According to r2SCAN, Ba₂Ag₃Zn₄In [P4̄m2] has a resistivity times mean free path along worst axis of 30.7 ×10⁻¹⁶ Ω m². According to r2SCAN, Sr2PdCmO6 [P21/c] has a resistivity times mean free path along worst axis of 43.8 ×10⁻¹⁶ Ω m² and a spin polarisation of current of 100 %. According to r2SCAN, Zr₄FeZn [P4/mcc] has a resistivity times mean free path along worst axis of 28.4 ×10⁻¹⁶ Ω m². According to r2SCAN, FeCo₅ [P1̄] has a resistivity times mean free path along worst axis of 7.97 ×10⁻¹⁶ Ω m² and a spin polarisation of current of 52 %. According to r2SCAN, Sr8MgAu2 [C2/m] has a resistivity times mean free path along worst axis of 44.0 ×10⁻¹⁶ Ω m². According to r2SCAN, Ba₂Pd₃P₃ [Immm] has a resistivity times mean free path along worst axis of 40.7 ×10⁻¹⁶ Ω m². According to r2SCAN, BaLa₂Mg₉ [R3̄m] has a resistivity times mean free path along worst axis of 21.7 ×10⁻¹⁶ Ω m². According to r2SCAN, TaRhP [P6̄2m] has a resistivity times mean free path along worst axis of 36.3 ×10⁻¹⁶ Ω m². At the r²SCAN+rVV10 level, La₈As₃Te₄Se [R3̄m] shows a resistivity times mean free path along worst axis of 38.2 ×10⁻¹⁶ Ω m². According to r2SCAN, Sc8Ni2Al [C2/m] has a resistivity times mean free path along worst axis of 69.6 ×10⁻¹⁶ Ω m². At the r2SCAN level, ErNiGa₂ [Cmcm] shows a resistivity times mean free path along worst axis of 22.7 ×10⁻¹⁶ Ω m². According to r2SCAN, Ta₂VRh [Ama2] has a resistivity times mean free path along worst axis of 17.2 ×10⁻¹⁶ Ω m². At the r2SCAN level, Hf2MnAg [P4/mmm] shows a resistivity times mean free path along worst axis of 15.0 ×10⁻¹⁶ Ω m². At the r2SCAN level, AgAu₄ [I4/m] shows a resistivity times mean free path along worst axis of 10.4 ×10⁻¹⁶ Ω m². At the r2SCAN level, Mg2ZrRh3 [P4/mmm] shows a resistivity times mean free path along worst axis of 18.7 ×10⁻¹⁶ Ω m². According to r²SCAN+rVV10, SrGaSb [Pnma] has a resistivity times mean free path along worst axis of 564 ×10⁻¹⁶ Ω m².